Simulation summary

[r2SCAN meta-GGA] Mn3Al2Ge (Cmmm): rigidity modulus = 78 GPa, E-modulus = 188 GPa
[r2SCAN meta-GGA] orthorhombic Pd1 Ti3 Zn2 (Pmmm): bulk elastic modulus = 129 GPa
[r2SCAN+rVV10] monoclinic Cd1 Hg2 S3 (Cc), (110) slab: E_surf = 0.51 J m⁻²
[r2SCAN+U] Fe2P2O7 (P21/c): mass density = 3.89 g/cm3, formation energy with respect to competing phases = -19 meV atom⁻¹
[r2SCAN meta-GGA] Ba3GaN3 (P63/m), (10-12) surface: E_surf = 0.48 J m⁻²
[HSE06 hybrid DFT] tetragonal Cd2 P4 Si1 Sn1 (I-4): total magnetic moment per atom = 0.00 μ_B/atom
[HSEsol] TaGe38Sb7I8 (R3): cell volume per atom = 23.4 Å3/atom
[r2SCAN meta-GGA] rhombohedral O6 Sb1 Y3 (R-3): bulk elastic modulus = 143 GPa
[the study of adsorption in HSE06+D4 (starting from r2SCAN+rVV10's structures)] rhombohedral Cs1 Nd1 Te2 (R-3m), (10-14) slab: energy of adsorption of CO from the D4-corrected HSE06 hybrid functional = -0.54 eV
[r2SCAN+U] Rb2NaFeF6 (Fm-3m): rigidity modulus = 28 GPa, E-modulus = 71 GPa
[r2SCANh] YGa15Al16As32 (I-42m): computed band gap with SOC = 1.84 eV, mass density = 4.47 g/cm3, formation energy with respect to competing phases = 38 meV atom⁻¹
[r2SCAN meta-GGA] tetragonal Ga2 Ta3 (P4/mbm), (201) slab: work function φ = 4.64 eV
[r2SCAN meta-GGA] tetragonal Cu1 Fe3 Hf4 (P4/mmm): rigidity modulus = 67 GPa, E-modulus = 174 GPa
[r2SCAN meta-GGA] monoclinic Mn1 O3 Si1 (C2/c): rigidity modulus = 47 GPa, E-modulus = 121 GPa
[r2SCAN+rVV10] orthorhombic Li4 S4 V1 (Pnma) (remark: the magnetic order is undecided): total magnetic moment per atom = 0.11 μ_B/atom
[GW (G₀W₀@r2SCAN)] Li2CaSiO4 (I-42m): computed E_gap = 8.62 eV